Computed values

1. one Mn atom on free-standing graphene bearing a double vacancy with 4 rim substitutions alternating between N and O: rev-vdW-DF2 on r2SCAN+rVV10 geometries (remark: not checked against measurements; leaving the opening costs more) barrier to pass through the sheet from where it lands 0.26 eV
2. one Zn atom on free-standing monolayer 1H-MoS2 with O in place of one S of the upper face: r2SCAN+rVV10 (remark: not checked against measurements) barrier to pass through the sheet from where it lands (from above) 5.20 eV, barrier to pass through the sheet from where it lands (from below) 4.99 eV
3. one Cs atom on free-standing graphene with a six-atom hole (one ring) whose 6 rim atoms each carry one H: rev-vdW-DF2 on r2SCAN+rVV10 geometries (remark: not checked against measurements) barrier to pass through the sheet from where it lands 3.18 eV
4. single Ru atom on freestanding monolayer 1H-WSe$_{2}$ with one W and three adjacent Se atoms removed from the upper face: HSE06+rVV10 on r2SCAN+rVV10 geometries (remark: not checked against measurements; assumes that the spin changes freely; leaving the opening costs more) barrier to pass through the sheet from where it lands (from above) 0.92 eV, barrier to pass through the sheet from where it lands (from below) 0.92 eV
5. one Sb atom on free-standing monolayer 1H-MoSe2 with one Mo vacancy: r2SCAN+rVV10 (remark: not checked against measurements; the top is a crossing of two electronic states; a trap on the path costs more to leave; assumes that the spin changes freely; leaving the opening costs more) barrier to pass through the sheet from where it lands 1.15 eV
6. isolated Ni atom on free-standing monolayer 1H-MoS$_{2}$ with one ring bounded by three vacant S columns: HSE06+rVV10 on r2SCAN+rVV10 geometries (remark: not checked against measurements; assumes that the spin changes freely; leaving the opening costs more) barrier to pass through the sheet from where it lands 1.04 eV
7. one Ag adatom on free-standing monolayer 1H-MoS$_{2}$ with one Mo replaced by Nb: RPBE on r2SCAN+rVV10 geometries (remark: not checked against measurements) barrier to pass through the sheet from where it lands 7.44 eV
8. single Ru atom on free-standing ML h-BN with an B-rich 5-7 tilt grain boundary (B-B bonds, misorientation 21.8°): RPBE on r2SCAN+rVV10 geometries (remark: not checked against measurements; assumes that the spin changes freely) barrier to pass through the sheet from where it lands (from above) 2.44 eV, barrier to pass through the sheet from where it lands (from below) 1.71 eV
9. one Pt atom on a free-standing pristine TiS$_{2}$ monolayer with the octahedral 1T structure: rev-vdW-DF2 on r2SCAN+rVV10 geometries (remark: not checked against measurements) barrier to pass through the sheet from where it lands 1.81 eV
10. Zr single atom + V_S(top) + V_S(bottom), same column, in free-standing 1H-WS$_{2}$ monolayer: RPBE on r2SCAN+rVV10 geometries (remark: not checked against measurements) barrier to pass through the sheet from where it lands 5.28 eV
11. one Cd atom on freestanding graphene with a single C vacancy surrounded by 3 substitutional N atoms in place of its rim atoms: r2SCAN+rVV10 (remark: not checked against measurements) barrier to pass through the sheet from where it lands 4.81 eV
12. one Pt adatom on free-standing monolayer 1H-MoS$_{2}$ with one Mo replaced by Re: RPBE on r2SCAN+rVV10 geometries (remark: not checked against measurements; the top is a crossing of two electronic states) barrier to pass through the sheet from where it lands 4.16 eV
13. one Cs atom on free-standing monolayer h-BN with a four-atom hole (one N and its three neighbours) whose 6 rim atoms are replaced by O: HSE06+rVV10 on r2SCAN+rVV10 geometries (remark: not checked against measurements) barrier to pass through the sheet from where it lands 1.61 eV
14. single Ni atom on freestanding pristine monolayer 1H-NbS$_{2}$: r2SCAN+rVV10 on rev-vdW-DF2 geometries (remark: not checked against measurements; noisy, as this method makes the sheet falsely magnetic) barrier to pass through the sheet from where it lands 2.78 eV
15. single Mg atom on free-standing ML h-BN with an N-rich 5-7 tilt grain boundary (N-N bonds, misorientation 21.8°): rev-vdW-DF2 on r2SCAN+rVV10 geometries (remark: not checked against measurements; the highest hop lies on one face, not in the crossing) barrier to pass through the sheet from where it lands (from above) 1.83 eV, barrier to pass through the sheet from where it lands (from below) 1.78 eV
16. one Ga atom on free-standing pristine monolayer GaS: rev-vdW-DF2 on r2SCAN+rVV10 geometries (remark: not checked against measurements) barrier to pass through the sheet from where it lands 2.05 eV